[DFT (PBEsol)] CaIrO3-type MgGeO3, Nb dopant on a Mg site, substituted fraction x = 1/6 (remark: doubtful: the moment doesn't fit the electron count, so bands are partly filled on this k-mesh): total spin magnetic moment of the cell = 1.649 Bohr magnetons, maximum local spin moment = 1.075 Bohr magnetons
[DFT-LDA] Mg3Cd2Zn2O7 (space group Cm, #8), neutral Mg vacancy defect (site 1 of 3), 42 atoms per supercell: total spin magnetic moment of the cell = 1.93 Bohr magnetons, maximum local spin moment = 0.350 Bohr magnetons